PBEsol ΔSCF on r2SCAN+rVV10 geometries run on am-HfO2 with a surface F concentration of 6.7 at./nm², surface Hf atom (bonded to 5 O and F, and to Cl of the adsorbate; 3.4 Å below the adsorbate-free surface's top heavy atom) beside intact adsorbed ZrCl4, surface coverage 0.84 nm⁻² (remark: its lab check passed, but had no case like this; one small patch, and a learned potential made the glass; the surface is metastable, as it has a lower form; its calibration, in a metal, may not carry over; a bond of the surface opens; less sure for a transition metal in a compound) finished: Hf 4f7/2 binding energy (referenced to the vacuum level of the adsorbate-free surface, calibrated to one measured line) = 22.09 eV